DFT results

When Ti₄N₅ in No. 12 is calculated with r2SCAN meta-GGA, the E_f is -1.74 eV/atom.
We ran r2SCAN meta-GGA on NaCu4S4 in P2/c and found that its E_f is -0.43 eV/atom.
We ran r2SCAN meta-GGA on GdAuGa in No. 44 and found that its E_f is -0.87 eV/atom.
When Na4Ra2SnAs4 in P63cm is calculated with r²SCAN+rVV10, the E_f is -0.74 eV/atom.
We ran r²SCAN+rVV10 on HgPt(CN)₂ in No. 4 and found that its E_f is 0.34 eV/atom.
We ran r²SCAN+rVV10 on KNaPtTe2 in C2/m and found that its E_f is -0.84 eV/atom.
When NiWN2 in P63/mmc is calculated with r2SCAN meta-GGA, the E_f is -0.32 eV/atom.
We ran DFT (PBEsol) on Fe₅Si₃C in No. 193 and found that its E_f is -0.34 eV/atom.
When ThSe₂ (thorium diselenide) in No. 62 is calculated with rev-vdW-DF2, the E_f is -1.79 eV/atom.
When TiV2O7 in Amm2 is calculated with r2SCAN meta-GGA, the E_f is -2.68 eV/atom.
We ran r²SCAN+rVV10 on Fe2VS4 in Pc and found that its E_f is -0.75 eV/atom.
We ran r²SCAN+rVV10 on ZrPtAs in P-62m (no spin) and found that its E_f is -0.98 eV/atom.